When a neutral K-on-Cs antisite (K_{Cs}) in CsK2CdF5 [Immm] (36 atoms per supercell, pure elements as reference) is calculated with r2SCAN meta-GGA, the formation energy is 0.32 eV.
When a neutral He interstitial in CsRbAuP [Ama2] (32-atom cell, from the pure elements) is calculated with r2SCAN+SOC (remark: doubtful: it includes the strain energy of another functional's geometry), the formation energy is 0.56 eV.
We ran r2SCAN meta-GGA on a neutral Se monovacancy (V_{Se}) (next to 2 Cd and 2 Hg) in Cd3HgSe2Te2 [Amm2] (32 atoms per supercell, pure elements as reference) and found that its formation energy is 1.85 eV.
We ran HSE06 hybrid DFT on neutral interstitial Rh (Rh_{i}) in Ba8RhPtAg2 [P2/m] (24 atoms per supercell, pure elements as reference) (remark: doubtful: it includes the strain energy of another functional's geometry) and found that its formation energy is 0.05 eV.
When a neutral Zn monovacancy (V_{Zn}) in Sc4AgZn2Al [R-3m] (32 atoms per supercell, pure elements as reference) is calculated with PET-OMat-S (machine-learned potential), the formation energy is 1.57 eV.
When a neutral Pt monovacancy (V_{Pt}) in BaPtSn3 [I4mm] (25 atoms per supercell, pure elements as reference) is calculated with r2SCAN+rVV10+SOC, the formation energy is 2.18 eV.
We ran PET-OMat-S (machine-learned potential) on a neutral Cu interstitial in CaCuAl [I4/mmm] (30-atom cell, from the pure elements) and found that its formation energy is 0.48 eV.
When a neutral Sr monovacancy (V_{Sr}) in Sr2RuFeO6 [C2/m] (40 atoms per supercell, pure elements as reference) is calculated with r2SCAN meta-GGA, the formation energy is 8.60 eV.